Computed values

Crystal & System & Functional & Remark & ¹⁷O quadrupolar coupling constant C_Q [MHz] \\
\hline
amorphous InGaZnO4 & O atom (bonded to 2 In and 1 Ga; to 2 In and 2 Ga without the defect; 3.72 Å from the defect) at interstitial H (charge +1; as a hydroxyl; nearest metals Ga at 2.3 Å, In at 2.6 Å, Ga at 2.6 Å, Zn at 2.7 Å and Ga at 2.9 Å) & LAK on r2SCAN geometries & such values missed their lab check; a learned potential made the glass & 3.26 \\